Computed values

Li4ZnS3 (space group Imm2), element: Li, temperature: 600, vacancies: 2
functional: PET-MAD, by classical dynamics
log10 of Li's tracer diffusion coefficient (or its upper limit) at 600 K with 2% of its sites empty, in dynamics under a universal potential: -6.42 cm²/s
log10 of Li's ionic conductivity (or its upper limit) at 600 K with 2% of its sites empty, in dynamics under a universal potential: -1.39 S/cm
activation energy of Li's diffusion with 2% of its sites empty, in dynamics under a universal potential: 0.51 eV

In2LiO4Rb (space group R3m), element: Li, temperature: 600, vacancies: 2
functional: PET-MAD, by classical dynamics
remark: an upper limit
log10 of Li's tracer diffusion coefficient (or its upper limit) at 600 K with 2% of its sites empty, in dynamics under a universal potential: -5.39 cm²/s
log10 of Li's ionic conductivity (or its upper limit) at 600 K with 2% of its sites empty, in dynamics under a universal potential: -0.95 S/cm